Computed values

With HSE06, we obtain for the (0001) surface of Ag2SrS2 [P-3m1] (13.8-Å-thick slab) an ionization energy of 5.09 eV.
With MS0, we obtain for a sheet of WMo2Se4Te2 (remark: doubtful) an ionization energy of 5.51 eV.
Calculations on the (110) surface of SrGeF6 [Fm-3m] (8.9-Å-thick slab) with WC yield an ionization energy of 7.41 eV.
Calculations on the (100) surface of Ba4SbI5 [C2/m] (10.1-Å-thick slab) with HSE12 yield an ionization energy of 4.57 eV.
Calculations on a (100) film of MgBiS2Br (about 13 Å thick (on the ordered crystal's own axes), with Sb for the outermost Bi) with HSE06 yield an ionization energy of 6.20 eV.
With HISS, we obtain for the (100) surface of Ga2In3As2Sb3 [I-4m2] (6.6-Å-thick slab) an ionization energy of 4.96 eV.
With HSE12, we obtain for the (11-20) surface of ZrSrPI [R3m] (4.0-Å-thick slab) an ionization energy of 2.84 eV.
With MS-PBEl, we obtain for a slab model of the (110) surface of LiCl (roughly 12 Å in thickness, outermost Li sites occupied by Na) an ionization energy of 5.19 eV.
Calculations on the (100) surface of Ga2Y4O [I4/mmm] (4.5-Å-thick slab) with HISS+SOC (remark: doubtful: this k-mesh is coarse for a metal) yield an ionization energy of 2.61 eV.
With BEEF-vdW, we obtain for the (100) surface of TaNa2RbSe4 [I-42m] (7.5-Å-thick slab) an ionization energy of 5.91 eV.
Calculations on a 2D sheet of PtSn3S8 [R-3m] (2L) with HSE06+D3 yield an ionization energy of 7.09 eV.
Calculations on the (010) surface of CdMgSSe [Pmc21] (21.5-Å-thick slab) with HISS yield an ionization energy of 7.04 eV.
With PBEsol, we obtain for the (110) surface of BaAgAsTe3 [P21/m] (11.6 Å film) an ionization energy of 4.18 eV.
Calculations on a slab model of the (11-20) surface of NaKGe2As2 (roughly 8 Å in thickness, outermost Na sites occupied by Ag) with LDA (remark: doubtful: the cells may differ in a second way, such as a distortion that only some of them made, so their differences needn't come from the stated change) yield an ionization energy of 3.48 eV.
With r2SCAN, we obtain for the (010) surface of In2B2PAs3 [Cm] (3.7-Å-thick slab) an ionization energy of 5.46 eV.
Calculations on a neutral V_Sn center (site 1 of 4) in a sheet of ZnSn4MgO6 (36-site supercell) with HSE03 (remark: doubtful) yield an ionization energy of 5.42 eV.